Simulation summary

Q: What does HSE give for Sr2CdO3 (C2/m)?
A: The energy relative to the Immm order is 6.041 meV/atom.